Simulation summary

compound, space group, method, heat of formation [eV per atom]
Ga3P2Sb, P-4m2, HSE06, -0.4